Simulation summary

Q: What does PBEsol give for galena (PbS) (remark: doubtful: the gap is so narrow that the bands may be inverted)?
A: The conduction-band effective mass is 0.11 m₀.
When it is measured, the electron mass is 0.1 m_e.

Task: estimate the PET-OMAD-S (machine-learned potential) result for ordered Sc$_3$Al$_{0.5}$Ga$_{0.5}$Si$_2$ in C2/m (+1.6% biaxial strain in the (001) plane, other dimensions held).
Answer: min. optical phonon freq. at Γ (imag. as negative) 89.85 cm-1

Q: What does MACE-MPA-0 (machine-learned potential) give for ordered Hg$_{0.2}$Zn$_{0.8}$Te in R3m (+3% uniaxial strain along [1-100])?
A: The E$_{strain}$ is 4.291 meV atom⁻¹ and the σ (uniaxial, tension positive) is 1.486 GPa.

Q: What does r2SCAN give for RbClF in I4/mmm?
A: The conduction-band effective mass is 1.78 m₀.

Task: estimate the vdW-DF3-opt2 result for S$_2$V$_3$ in I4/mmm.
Answer: calculated energy gap 0.00 eV

Q: What does HSE06 give for Sc5Y3N8 in P4mm?
A: The heat of formation is -1.93 eV per atom.

Q: What does LDA give for InSiTi in Cmcm (remark: doubtful: it includes the strain energy of another functional's geometry)?
A: The heat of formation is -0.32 eV per atom.

Task: estimate the vdW-DF2 result for HgNi in Pm-3m (-0.75% biaxial strain in the (001) plane).
Answer: D(E) averaged from about 0.2 eV below to about 0.2 eV above E$_F$ 0.728 states/eV per atom, average band velocity magnitude at E$_F$ 4.762 10⁵ m/s, E$_{strain}$ 0.092 meV atom⁻¹ and mean in-plane stress (negative in compression) -0.155 GPa

Task: estimate the PBEsol result for TiW$_4$ in R-3m (on the lattice of TiTa4).
Answer: min. optical phonon freq. at Γ (imag. as negative) 132.6 cm-1

Q: What does LDA give for InGaNAs in R3m (-3% biaxial strain in the (0001) plane)?
A: The E$_{strain}$ is 17.32 meV atom⁻¹ and the mean in-plane stress (negative in compression) is -5.339 GPa.

Q: What does MS0 give for Mg2ScGe in P4/mmm?
A: The heat of formation is -0.36 eV per atom.

Task: estimate the HSE06 result for Ti2PtLiIn2 in P-6m2 (remark: without LO-TO splitting).
Answer: maximum zone-center phonon frequency (no LO-TO splitting) 413 cm-1

Task: estimate the PBEsol result for InLi$_2$O$_4$Rh in P2/m.
Answer: conduction-band effective mass 0.94 m₀

Task: estimate the HSE06 result for Be$_3$Te$_4$Zn in P-43m (remark: doubtful: it includes the strain energy of another functional's geometry).
Answer: ZnTe–BeTe mixing energy (F-43m endmembers as reference) 22.19 meV atom⁻¹

Task: estimate the PBEsol+DMFT result for MgCdMo2N4 in P-3m1.
Answer: largest persistent d-electron local moment in the paramagnet 0.000 Bohr magnetons and largest instantaneous d-shell moment m$_{inst}$ 1.659 Bohr magnetons

Task: estimate the PBEsol result for AlPt in P4/mmm (remark: doubtful).
Answer: average band velocity magnitude at E$_F$ 9.448 10⁵ m/s

Q: What does MACE-MPA-0 (machine-learned potential) give for TiTaCr4 in F-43m (+2% biaxial strain in the (110) plane, other dimensions held)?
A: The E$_{strain}$ is 14.11 meV atom⁻¹ and the mean in-plane stress (negative in compression) is 7.917 GPa.

Task: estimate the HSE12s result for As$_4$BeGe$_2$Mg in I-4.
Answer: conduction-band effective mass 0.21 m₀

Task: estimate the optB88-vdW result for InRb$_2$S$_4$Sc in P2/m.
Answer: average volume per atom 25.0 Å³ per atom

Task: estimate the rev-vdW-DF2 result for BGaP$_2$ in R3m (+3% uniaxial strain along [1-100]).
Answer: E$_{strain}$ 7.809 meV atom⁻¹ and σ (uniaxial, tension positive) 5.130 GPa

Q: What does PET-OMat-S (machine-learned potential) give for HfMn$_3$Ti$_2$V$_6$ in Immm (-3.6% biaxial strain in the (001) plane, other dimensions held) (remark: without LO-TO splitting)?
A: The maximum zone-center phonon frequency (no LO-TO splitting) is 330 cm-1.

Task: estimate the r2SCAN result for CaAu2In in Fm-3m.
Answer: crystal density 10.67 g/cc, mean NN distance 3.027 Å, a 6.991 Å and Au-site bond length averaged over the 8 nearest neighbours 3.027 Å

Task: estimate the HSE06 result for In$_3$NSb$_2$ in P3m1.
Answer: D(E) averaged from about 0.2 eV below to about 0.2 eV above E$_F$ 0.147 states/eV per atom

Q: What does r²SCAN+D4 give for ordered Cd$_{0.25}$Zn$_{0.75}$O in P-4m2?
A: The harmonic mean of the directional hole effective masses is 0.390 m₀.